Calculated properties

V_Si near the interface of SiO2 on the 4H polytype of SiC, (11-20) face, 0.7 Å deep in the 4H-SiC at interface 2, bonded to 3 C atoms and 1 O atoms; HSE06 hybrid DFT (remark: one site in one model; the defect moves or rebonds away from this site; its rebonding leaves an atom further out short of a bond); shortest C-C distance across the vacancy in charge state -1 1.63 angstrom